Computed values

With PBEsol, we obtain for rhombohedral Mo3PtSe8 (space group R-3) a C13 of 87.71 GPa, a C33 of 210.8 GPa, a C44 of 73.03 GPa, a maximum spin magnetic moment on a single atom of 1.017 Bohr magnetons, a VRH Poisson's ratio of 0.290 and a polycrystalline longitudinal sound velocity of 5.090 km/s.

Calculations on tetragonal LaLiOSe (space group P4/nmm) with PBEsol yield a C13 of 38.50 GPa, a C33 of 80.50 GPa, a C44 of 35.96 GPa, a VRH Poisson's ratio of 0.240, a polycrystalline longitudinal sound velocity of 4.621 km/s and a S-wave velocity of the polycrystalline material of 2.701 km/s.

Calculations on hexagonal CaH6LuNa (space group P-6) with PBEsol yield a C13 of 23.86 GPa, a C33 of 135.6 GPa, a C44 of 40.02 GPa, a VRH Poisson's ratio of 0.200, a polycrystalline longitudinal sound velocity of 4.955 km/s and a S-wave velocity of the polycrystalline material of 3.035 km/s.

With LDA, we obtain for BiScO2S (space group P4mm) a C13 of 79.22 GPa, a C33 of 123.2 GPa, a C44 of 8.53 GPa and a VRH Poisson's ratio of 0.385.

With HISS, we obtain for TlGa4AlP6 (space group P3m1) a C13 of 43.87 GPa, a C33 of 189.2 GPa, a C44 of 48.70 GPa, a VRH Poisson's ratio of 0.246, a polycrystalline longitudinal sound velocity of 5.981 km/s and a S-wave velocity of the polycrystalline material of 3.473 km/s.

Calculations on tetragonal InN3ScY (space group I4mm) with PBEsol yield a C13 of 122.8 GPa, a C33 of 268.4 GPa, a C44 of 116.7 GPa, a VRH Poisson's ratio of 0.244, a polycrystalline longitudinal sound velocity of 7.164 km/s and a S-wave velocity of the polycrystalline material of 4.169 km/s.

With PBEsol, we obtain for RhB (space group P-6m2) a C13 of 195.5 GPa, a C33 of 647.0 GPa, a C44 of 115.4 GPa and a VRH Poisson's ratio of 0.402.

Calculations on NbRu2 (space group I4/mmm) with PBEsol yield a C13 of 188.3 GPa, a C33 of 402.9 GPa, a C44 of 48.65 GPa, an orientationally averaged unscreened plasma frequency of 5.916 eV, a basal-plane Drude plasma energy ħω_p of 6.695 eV and a c-axis unscreened plasma energy of 3.918 eV.

Calculations on tetragonal AgC2Na (space group P4/mmm) with PBEsol yield a C13 of 3.92 GPa, a C33 of 401.6 GPa, a C44 of 3.23 GPa and a VRH Poisson's ratio of 0.289.

Calculations on Cd3BeS2Se2 (space group R3m) with PBEsol yield a C13 of 44.15 GPa, a C33 of 117.5 GPa, a C44 of 16.00 GPa, a VRH Poisson's ratio of 0.358, a polycrystalline longitudinal sound velocity of 4.120 km/s and a S-wave velocity of the polycrystalline material of 1.936 km/s.

Calculations on trigonal Al3P4Tl (space group P3m1) with HSE06 yield a C13 of 41.21 GPa, a C33 of 169.0 GPa, a C44 of 35.93 GPa, a VRH Poisson's ratio of 0.273, a polycrystalline longitudinal sound velocity of 6.014 km/s and a S-wave velocity of the polycrystalline material of 3.361 km/s.

Calculations on tetragonal MoSi2W (space group P4mm) with PBEsol yield a C13 of 172.4 GPa, a C33 of 425.4 GPa, a C44 of 209.1 GPa, an orientationally averaged unscreened plasma frequency of 3.382 eV, a basal-plane Drude plasma energy ħω_p of 3.416 eV and a c-axis unscreened plasma energy of 3.314 eV.

Calculations on trigonal CdMg3O4 (space group P3m1) with PBEsol yield a C13 of 80.62 GPa, a C33 of 203.4 GPa, a C44 of 29.95 GPa, a VRH Poisson's ratio of 0.357, a polycrystalline longitudinal sound velocity of 6.385 km/s and a S-wave velocity of the polycrystalline material of 3.007 km/s.

Calculations on trigonal H6InMnV (space group P312) with PBEsol yield a C13 of 27.50 GPa, a C33 of 70.65 GPa, a C44 of 13.07 GPa, a maximum spin magnetic moment on a single atom of 0.812 Bohr magnetons, a VRH Poisson's ratio of 0.375 and a polycrystalline longitudinal sound velocity of 3.958 km/s.

Calculations on CdHgMg5S7 (space group R3m) with PBEsol yield a C13 of 40.57 GPa, a C33 of 91.99 GPa, a C44 of 15.25 GPa, a VRH Poisson's ratio of 0.364, a polycrystalline longitudinal sound velocity of 4.927 km/s and a S-wave velocity of the polycrystalline material of 2.278 km/s.

With PBEsol, we obtain for rhombohedral AlGaN4Sc2 (space group R3m) a C13 of 95.66 GPa, a C33 of 485.8 GPa, a C44 of 123.9 GPa, a VRH Poisson's ratio of 0.238, a polycrystalline longitudinal sound velocity of 9.090 km/s and a S-wave velocity of the polycrystalline material of 5.329 km/s.